Computed values

Calculations on TlAlPo2 [I4/mcm] with LDA (remark: doubtful: the gap is so narrow that the bands may be inverted) yield an electron effective mass of 0.27 m₀.

With LDA, we obtain for Mg6SSe2Te3 [No. 6] an electron effective mass of 0.17 m₀.

With HSE06, we obtain for chalcopyrite ZnSiAs2 (+3.6% [001] uniaxial strain) an electron effective mass of 0.31 m₀.

Calculations on Mg2HgZn2S5 [I-4m2] (on the lattice of Mg2HgZn2Se5) with r2SCAN-L yield an electron effective mass of 0.21 m₀.